DFT results

harmonic transition-state theory on rev-vdW-DF2 predicts that SiH3N(CH3)2* → SiH2N(CH3)2* + H* on the Si-terminated CoSi2(111) surface with 3.6 N(CH3)2/nm² preadsorbed (1.12 nm² surface supercell) (remark: this method missed its lab check on clean surfaces' barriers; may be too fast, as any rise to the separated fragments isn't counted) has a log10 of the forward rate constant in s⁻¹ (200 °C) of 4.4, a log10 of the forward rate constant in s⁻¹ (300 °C) of 5.6, a log10 of the forward rate constant in s⁻¹ (400 °C) of 6.5 and a log10 of the reaction probability per collision from the gas (300 °C, if the layer doesn't block it) of -7.2.